{"compound": "m-phase HfO2(001) film between TiN(111) contacts", "system": "model's 40 Ti atoms bonded to six N in the electrode in a stack", "method": "PBEsol on r2SCAN geometries", "remark": "atoms' shifts narrowly missed their lab check; one small model of the interface", "mean ΔEB(Ti 2p) (initial state, relative to the electrode-interior mean) [eV]": 0.00, "Ti 2p ΔBE (initial state, min) vs. the electrode-interior average [eV]": -0.11, "highest Ti 2p binding energy shift without final-state screening, with zero at the mean line in the electrode interior [eV]": 0.14}
{"compound": "m-phase ZrO2(010) film between TiN(001) contacts", "system": "model's 36 Ti atoms bonded to six N in the electrode in a stack", "method": "PBEsol on r2SCAN geometries", "remark": "atoms' shifts narrowly missed their lab check; one small model of the interface; the stack has a lower, rebuilt form; the stack's own moments are left out", "mean ΔEB(Ti 2p) (initial state, relative to the electrode-interior mean) [eV]": -0.10, "Ti 2p ΔBE (initial state, min) vs. the electrode-interior average [eV]": -0.23, "highest Ti 2p binding energy shift without final-state screening, with zero at the mean line in the electrode interior [eV]": 0.04}
{"compound": "a-HfO2 between two Ti3AlC(001) contacts", "system": "model's 8 Ti atoms bonded to four Al, one C and one O in the electrode in a stack", "method": "PBEsol on r2SCAN geometries", "remark": "atoms' shifts narrowly missed their lab check; one small model of the interface; the stack's own moments are left out", "mean ΔEB(Ti 2p) (initial state, relative to the electrode-interior mean) [eV]": 0.41, "Ti 2p ΔBE (initial state, min) vs. the electrode-interior average [eV]": 0.10, "highest Ti 2p binding energy shift without final-state screening, with zero at the mean line in the electrode interior [eV]": 0.66}